crystal, symmetry, case, method, result
Dy2CoSi2, C2/m, -, r²SCAN, bulk modulus K 101 GPa
tetragonal InZn2AgS4, "I-4, no. 82", -, r²SCAN, density 4.57 g/cm^3; energy above the convex hull of competing phases 13 meV/atom; cohesive energy 3.27 eV/atom
trigonal Hf6C2N3, "P-31m, no. 162", -, r²SCAN, magnetic moment per atom 0.00 μB/atom
LaPdSb2, P4/nmm, (201) surface, r2SCAN+rVV10, work function 4.14 eV
Ca3Ga3Al, Imm2, -, r²SCAN, magnetic moment per atom 0.00 μB/atom
AgCd2InS4, Pmn21, -, G0W0 from r2SCAN (with r2SCAN's spin-orbit coupling added), calculated offset of the smallest direct gap above the band gap in G0W0 with SOC 0.00 eV
rhombohedral ZnRh3Ca2, "R-3m, no. 166", -, r²SCAN, ΔEf -0.50 eV/atom
monoclinic barium bromate, "C2/c, no. 15", -, r²SCAN, separation between the STH level and the top of the valence band 2.53 eV; energy gain upon hole self-trapping 0.87 eV; depth of the self-trapped hole level on O 2.53 eV